According to RPBE, N in bcc Mo at the Σ = 3 symmetric tilt boundary, GB plane (111), rotation axis [1-10] (one segregated atom for every 0.69 nm² of boundary) (remark: the same calculation in r2SCAN missed its lab check) has an energy change on moving the solute from an interstitial site in bulk Mo to the most stable segregation site of -2.25 eV.
According to DFT (r2SCAN), carbon vacancies in 4H-SiC (4H, hexagonal C site, charge state +2) (remark: a lower structure may have been missed; this charge state may not be the stable one) has a d(vac–Si) for the 3 Si atoms closest to the vacancy of 2.00 Å and a distance from the vacancy site to the 4th closest Si atom of 2.04 Å.
At the r2SCAN+rVV10//rev-vdW-DF2 level, an adlayer of iPr-dad on Ni/Si-terminated NiSi(111) (1.54 nm² cell, iPr-dad: 1,4-diisopropyl-1,4-diazabutadiene) (remark: not checked against measurements; the surface itself rearranges; a forced packing, past saturation) shows a coverage-averaged adsorption energy at 3.2/nm², per adsorbate, negative when stable of -0.23 eV.
At the transition-state theory on r2SCAN-D4//ωB97M-V level, the gas-phase reaction AlMe2Cl + H2O → AlMe2(OH) + HCl (remark: not checked against measurements; the saddle lies below the separated products; the reactants first form a complex; the barrier from the reactants' complex may be much higher) shows a log10(k_obs/s⁻¹) under pseudo-first-order conditions, 100 Pa co-reactant, 200 °C of 3.4, a log10(k_obs/s⁻¹) under pseudo-first-order conditions, 100 Pa co-reactant, 300 °C of 3.3 and a log10(k_obs/s⁻¹) under pseudo-first-order conditions, 100 Pa co-reactant, 400 °C of 3.3.
According to ωB97M-V//ωB97X-D3(BJ), the gas-phase dissociation CuH(dmap) → Cu(dmap) + H (dmap: 1-dimethylamino-2-propoxo) (remark: not checked against measurements; the double hybrid and the other functionals disagree) has a bond dissociation energy at 0 K of 2.31 eV.
At the DFT (PBEsol) level, a single Bi adatom on bare cubic TaN(100), distorted (unreacted with the surface) (remark: the same calculation in r2SCAN+rVV10 missed its lab check; a soft, vacancy-free slab, unlike the real crystal) shows a binding energy relative to the free atom (positive = bound) of 2.97 eV.
According to HSE06 ΔSCF on r2SCAN geometries, an O atom (neighbours Zn at 2.01 Å (which has 3 O), Ga at 2.02 Å (4 O), Zn at 2.08 Å (4 O), In at 2.19 Å (5 O); 2.51 Å from the defect) at an O vacancy holding one H (charge +1; as H on metal; the missing O was bonded to 1 In, 1 Ga and 1 Zn; nearest metals Ga at 1.8 Å, Zn at 1.9 Å, In at 2.2 Å, Zn at 3.2 Å and Ga at 3.2 Å) in InGaZnO4 quenched into the amorphous state at 270 K ps⁻¹ (remark: not checked against measurements; a learned potential made the glass; without the cell's charged background, about 0.2 eV higher per unit of positive charge) has a core-electron binding energy shift ΔCEBE of O 1s from the O mean in the defect-free film of -0.08 eV.
At the transition-state theory on rev-vdW-DF2//r2SCAN+rVV10 level, the reaction O-H* + Sn(NMe2)4 → O-Sn(NMe2)3* + HNMe2 (first ligand exchange) on OH-covered wurtzite ZnO(0001) with 5.6 bridging OH groups per nm² (periodic surface cell, 1.08 nm²) (remark: r2SCAN+rVV10 missed its lab check on barriers; the polar slab has an unscreened field; the products lie above the transition state) shows a log10 of the rate constant in s⁻¹ from the adsorbed state at 100 °C of 11.7 and a log10 of the rate constant in s⁻¹ from the adsorbed state at 200 °C of 12.0.
According to B2GP-PLYP-D3(BJ)//ωB97X-D3(BJ), the gas-phase ion-pair formation e⁻ + Cu(CO) → Cu⁻ + CO⁺ + e⁻ (remark: not checked against measurements) has a thermodynamic energy threshold E_thr at 0 K of 13.41 eV.
At the CCSD(T)//ωB97X-D3(BJ) level, the gas-phase dissociative ionization e⁻ + OSiMe3 → Si(O)Me2⁺ + CH3 + 2 e⁻ (parent molecule: trimethylsiloxyl radical) (remark: not checked against measurements) shows a thermodynamic energy threshold E_thr at 0 K of 10.57 eV.
According to CCSD(T)//ωB97X-D3(BJ), the gas-phase dissociative ionization e⁻ + PhEt → C8H9 (SMILES C[CH]c1ccccc1) + H⁺ + 2 e⁻ (parent molecule: ethylbenzene) has a thermodynamic energy threshold E_thr at 0 K of 17.34 eV.
According to DFT (r2SCAN), an N vacancy near the interface of Si3N4 on the polar faces of Al0.25Ga0.75N (1.8 Å into the amorphous Si3N4 from interface 2, the N face, (000-1), of Al0.25Ga0.75N against Si3N4, at a site bonded to 3 Si, Fermi level at the VBM of Al0.25Ga0.75N, against N2 molecules) (remark: one site in one model; not checked against measurements) has a formation energy of the +3 charge state of -0.87 eV, a formation energy of the +2 charge state of -0.26 eV, a formation energy of the +1 charge state of 1.07 eV and a formation energy of the -1 charge state of 5.03 eV.
According to DFT (r2SCAN), an O atom (bonded to 3 Ga; 2.07 Å from the defect) at an O vacancy (charge +2; the missing O was bonded to 1 In and 2 Ga; nearest metals Ga at 1.8 Å, In at 2.3 Å, Ga at 2.7 Å, Ga at 2.8 Å and In at 3.2 Å) in amorphous In-Ga-O with In:Ga = 1:1 (remark: not checked against measurements; a learned potential made the glass; includes a lasting rearrangement of the glass; without the cell's charged background, about 0.2 eV higher per unit of positive charge; with the core hole its sign may differ) has an initial-state chemical shift of the O 1s binding energy from its mean in the defect-free film of 0.19 eV and an O 1s binding energy shift without final-state effects, relative to the same atom in the absence of the defect of 0.43 eV.
According to HISS, the Ru_Ga defect in gallium arsenide GaAs (total magnetic moment 1 μB for q = 0 and 2 μB for q = -1) (remark: the spin is unsure; such values missed their lab check) has a vertical photoluminescence energy for electron capture at charge 0 of 0.45 eV, an E_opt (vertical), electron photoionization to the conduction band from charge -1 of 0.83 eV, a vertical emission energy for radiative hole capture at charge state -1 of 0.89 eV and a Franck-Condon photoionization energy for hole release from charge 0 of 1.27 eV.
According to ωB97M-V/C-PCM//B3LYP-D4, wet-chemical Si-H bond oxidation by aqueous H2SO5 in a Si(SiH3)3-H cluster representing silicon (extra explicit H2O: 3, etchant: 1 M and preassociated, oxidation: single-step) (remark: this method missed its lab check; probably too high, as this functional overestimates saddles with a long O-O bond) has a Gibbs energy of the transition state relative to the separated reactants (Si-O forms, H-O forms, Si-H breaks, O-O breaks and H transfer, 25 °C) of 148.9 kJ/mol.
At the binary-encounter-Bethe (BEB) theory on Hartree-Fock orbitals with an ωB97M-V threshold level, gaseous SiH2Cl2 (name: dichlorosilane (DCS)) shows a maximum total electron-impact ionization cross section of 9.60 Å².